First-principles data

* amorphous In-Ga-Zn oxide (In:Ga:Zn = 5:1:6), Zn atom (bonded to 4 O at 1.94 to 2.12 Å), defect-free, quenched sample 6: LAK on r2SCAN geometries (remark: such values missed their lab check; a learned potential made the glass) ⁶⁷Zn NMR quadrupolar coupling parameter C_Q 19.4 MHz